Calculated properties

With DFT-r2SCAN, we obtain for Tl$_3$SbS$_3$ (space group R3m) (under uniaxial strain of +1.5% in the [11-20] direction) an energy difference ΔE with respect to the unstrained lattice of 0.420 meV per atom and a uniaxial normal stress (compression negative) of 0.292 GPa.
Calculations on Zn$_2$PCl (space group P3m1) (+1% (0001) biaxial strain) with PBE+D3(BJ) yield a cell parameter a of 3.999 Å, a c of 6.504 Å, a density of 3.635 g/cm3, a mean nearest-neighbour (NN) spacing of 2.350 Å, a shortest bond length from Zn to its first coordination sphere of 2.257 Å and a maximum first-shell bond length around zinc of 2.569 Å.